Cr1 Hf1 N3 Zr1 (P3m1) / r2SCAN+rVV10 (remark: doubtful: it includes the strain energy of another functional's geometry) / formation enthalpy -1.65 eV per atom
Ga1 In1 N2 (P3m1) / DFT-PBEsol (remark: doubtful: it includes the strain energy of another functional's geometry) / formation enthalpy -0.21 eV per atom
Fe2 Ni1 (Fd-3m) / DFT-PBE / formation enthalpy 0.18 eV per atom
As1 Ni1 (Fm-3m) / revPBE / formation enthalpy 0.12 eV per atom [experiment: As1 Ni1 (hexagonal, P63/mmc): formation enthalpy -72 kJ/mol (298 K)]
Pd1 Pt3 Si4 (Pm) / PET-OMat-S (machine-learned potential) / formation enthalpy -0.64 eV per atom
CsPbBr3 (I4/mcm) / DFT (LDA) (remark: doubtful: it includes the strain energy of another functional's geometry) / formation enthalpy -1.54 eV per atom
Li1 Na1 Nb1 S6 Sb1 (R3) / DFT-PBEsol (remark: doubtful: it includes the strain energy of another functional's geometry) / formation enthalpy -0.74 eV per atom
Hf3 O8 Sn1 (Cmmm) / SCAN (remark: doubtful: it includes the strain energy of another functional's geometry) / formation enthalpy -3.27 eV per atom
Al2 As1 N1 (P3m1) / PBE+D4 / formation enthalpy -0.44 eV per atom
Al1 Ga3 P3 Sb1 (Pmm2) / WC (remark: doubtful: it includes the strain energy of another functional's geometry) / formation enthalpy -0.30 eV per atom
F1 Nb4 O5 Tl1 (P4/mmm) / DFT-PBEsol / formation enthalpy -2.23 eV per atom
Cd1 Lu2 S4 (Fd-3m) / PW91 (remark: doubtful: it includes the strain energy of another functional's geometry) / formation enthalpy -1.73 eV per atom